Simulation summary

[r2SCAN+rVV10] a-Si:H with 10 at.% H (H12Si108 model), reaction Si-H + H2 → Si-H + H2 of one molecule with one Si-H bond, at one 1.49 Å bond picked for a low transition state, with the attacked Si bonded to 2 H and 2 Si, and the leaving H to 1 Si, at the transition state (remark: a learned potential made the glass; other bonds change too; the highest of 2 saddles; a higher saddle may lie on the way): distance from the attacked Si to the leaving H = 1.77 Å, distance from the attacked Si to the molecule's attacking H = 2.66 Å, distance from the molecule's attacking H to the transferred H = 1.41 Å, distance from the leaving H to the transferred H = 0.83 Å